DFT results

rev-vdW-DF2 gives Mo(OH)Cl4 on the Si-terminated (110) surface of Mo5Si3 a Mo–O bond length in the adsorbate of 2.24 angstrom and an O–H bond length in the adsorbate of 0.98 angstrom.

rev-vdW-DF2 predicts that Mo(OH)Cl4 on the Si-terminated (110) surface of Mo3Si has a Mo–O bond length in the adsorbate of 2.19 angstrom and an O–H bond length in the adsorbate of 0.98 angstrom.

rev-vdW-DF2 predicts that MoO(CH3)Cl3 adsorbed on the Mo (321) facet (remark: some starts fell apart, so it may be short-lived) has a Mo–O bond length in the adsorbate of 1.96 angstrom.

rev-vdW-DF2 gives MoOCl2 adsorbed on Si-terminated tetragonal MoSi2(112) (remark: some starts fell apart, so it may be short-lived) a Mo–O bond length in the adsorbate of 2.07 angstrom.